Calculated properties

DFT-r2SCAN predicts that the (100) surface of HfSnSe2Te2 (C2/m) (18.6 Å film) has an electron work function of 5.4 eV. r2SCAN+SOC gives AlCr3Hf2 (R-3m) a density of states N(E) averaged over approximately EF ± 0.4 eV of 1.050 states/eV per atom.